Within r²SCAN, TaTiO4 (space group P-4m2, tetragonal) is found to have a net magnetic moment μ of 0.2 μB per atom.